MS0 run on cubic HfPdAgIn (F4̄3m) finished: density of electronic states g(E) within roughly 0.4 eV on either side of the Fermi level = 0.380 states/eV per atom
optPBE-vdW run on copper(II) orthovanadate, (001) slab, thickness: approx. 12 Å finished: E_vac − E_F = 6.71 eV
r2SCAN run on ilmenite-type zinc metagermanate (R3̄), W(Zn) defect, substituted fraction x = 1/8 (remark: doubtful: the moment doesn't fit the electron count, so bands are partly filled on this k-mesh) finished: theoretical largest spacing between adjacent energy levels near the Fermi level = 2.785 eV, theoretical E_LUMO − E_HOMO = 0.000 eV
r2SCAN run on hexagonal RhNiP (P6̄2m), (101̄0) facet, 5.1 Å thick film finished: E_vac − E_F = 4.90 eV
r2SCAN run on L12 TiPt3 (Pm-3m), Zr substituting for Ti, 1 in 8 finished: density of electronic states g(E) within roughly 0.4 eV on either side of the Fermi level = 0.578 states/eV per atom
PBEsol run on NbPt₃, (100) slab, approximately 9 Å thick, with Ni on the outermost Pt sites finished: density of electronic states g(E) within roughly 0.2 eV on either side of the Fermi level = 0.711 states/eV per atom
MACE-MPA-0 (machine-learned potential) run on CsLa2CuSe4 (Cmcm), neutral La interstitial, 32-atom cell, from the pure elements finished: defect formation enthalpy ΔH_f = 1.44 eV
vdW-DF-C09 run on monoclinic CsLiCdO₂ (C2/m) finished: formation energy from the elements = -1.59 eV atom⁻¹
PBEsol run on Rh2PtIn (I4/mmm), Zn substituting for In, 1 in 8 finished: density of electronic states g(E) within roughly 0.4 eV on either side of the Fermi level = 1.075 states/eV per atom
HISS run on Ir₄Rh₄Ni, (110) slab, film thickness ~11 Å, plane indexed on the ordered lattice finished: E_vac − E_F = 5.38 eV
HSE06 run on orthorhombic LiSrAs (Pnma), (010) facet, 11.2 Å thick film finished: surface energy per unit area = 0.71 J/m2
HSE06 run on CaPtAl (Pnma), (100) surface, 14.2 Å film (remark: doubtful: it includes the strain energy of another functional's geometry) finished: surface energy per unit area = 1.24 J/m2
LDA run on tetragonal Ru₃Pt₂ (I4/mmm), Ga(Pt) defect, substituted fraction x = 1/10 (remark: doubtful: it includes the strain energy of another functional's geometry) finished: substitution energy = -0.48 eV
HSE06 run on tetragonal Rh₂WO₆ (P4₂/mnm), (001) facet, 9.0 Å thick film (remark: doubtful: this k-mesh is coarse for a metal) finished: electron affinity χ = 3.66 eV
PBEsol run on cubic tin (Pa3̄), (110) facet, 6.4 Å thick film (remark: doubtful: the cells may differ in a second way, such as a distortion that only some of them made, so their differences needn't come from the stated change) finished: surface energy per unit area = 0.35 J/m2 [experimental value: Sn (I41/amd): mean surface energy 0.673 J/m² (at melting point, in vacuum, zero creep)]
LDA run on monoclinic InGa₄Al (C2/m) (remark: doubtful) finished: density of electronic states g(E) within roughly 0.2 eV on either side of the Fermi level = 0.393 states/eV per atom
rMS-RPBEl run on monoclinic InGa₆Sb₇ (Cm), V(Sb)⁰ defect (site 7 of 7), vs. pure elements, 42 atoms/cell (remark: doubtful: it includes the strain energy of another functional's geometry) finished: defect formation enthalpy ΔH_f = 2.58 eV
HSE06 run on rhombohedral Cs₅AuAs₂ (R3̄m) finished: theoretical VBM–CBM gap = 1.33 eV
r²SCAN+D3(BJ) run on tetragonal Sc₂HfP₂ (P4/mbm), Te(P) defect, substituted fraction x = 1/16 finished: density of electronic states g(E) within roughly 0.4 eV on either side of the Fermi level = 0.637 states/eV per atom
PBEsol run on tetragonal In₂GeTe (I4̄2d), (110) facet, 4.5 Å thick film finished: surface energy per unit area = 0.38 J/m2
r2SCAN run on Y2V2O7 (Fd-3m), Fe substituting for V, 1 in 8 finished: unit cell dimension a = 10.00 Å, average distance from the dopant site to its 6 nearest neighbors = 1.985 Å, relative change in volume per atom = 0.121 %
HISS run on Zr2S (P-3m1), (11-20) surface, 10.6 Å film (remark: doubtful: it includes the strain energy of another functional's geometry) finished: surface energy per unit area = 1.89 J/m2
HSE06 run on cubic KBaCoH₆ (F4̄3m), V(H)⁰ defect, 36 atoms/cell finished: theoretical largest spacing between adjacent energy levels near the Fermi level = 2.550 eV, theoretical E_LUMO − E_HOMO = 2.550 eV, net spin magnetisation per cell = 1 Bohr magnetons, highest spin magnetic moment among all atomic sites = 0.814 Bohr magnetons
PBEsol run on hexagonal SrCuBi (P6₃/mmc), (112̄0) facet, 9.2 Å thick film finished: VBM depth below vacuum = 3.71 eV